Calculated properties

When amorphous NiLaP (atomic ratio Ni:La:P = 69:25:6) is calculated with r²SCAN (remark: a learned potential made the glass; this method failed its lab check), the total thermal conductivity κ_tot at room temperature is 3.60 W m⁻¹ K⁻¹, the thermal conductivity due to electrons at room temperature is 3.15 W m⁻¹ K⁻¹ and the lattice thermal conductivity at room temperature is 0.46 W m⁻¹ K⁻¹.